DFT results

compound, system, method, remark, result
bare amorphous InGaZnO4, "one impact of a neutral 15 eV Ar atom, incident along the normal, on a line that passes 0.86 Å from O 2.0 Å below the top and 1.02 Å from Zn 2.0 Å below the top, slab at 0 K, depths below the host's highest atom, negative above it", r2SCAN molecular dynamics, "the total energy wasn't well conserved; one trajectory, not a mean; a learned potential made the glass", kinetic energy of the slab (at 64.7 fs) 7.16 eV; kinetic energy of the slab (at 82.7 fs) 4.93 eV; kinetic energy of the slab (at 100.7 fs) 5.09 eV; kinetic energy of the slab (at 118.7 fs) 4.94 eV; kinetic energy of the slab (at 136.7 fs) 4.39 eV; kinetic energy of the slab (at 178.7 fs) 4.86 eV
"bare Si(100), with buckled dimers (p(2×2))", "one impact of a neutral 25 eV Kr atom, incident along the normal, on a line that passes 1.79 Å from Si at the top and 0.84 Å from Si 1.4 Å below the top, slab at 0 K, depths below the host's highest atom, negative above it", r2SCAN molecular dynamics, "one trajectory, not a mean", kinetic energy of the slab (at 1.3 fs) 0.00 eV; kinetic energy of the slab (at 9.8 fs) 0.00 eV; kinetic energy of the slab (at 18.5 fs) 0.02 eV; kinetic energy of the slab (at 27.2 fs) 0.16 eV; kinetic energy of the slab (at 36.3 fs) 0.81 eV; kinetic energy of the slab (at 46.3 fs) 2.55 eV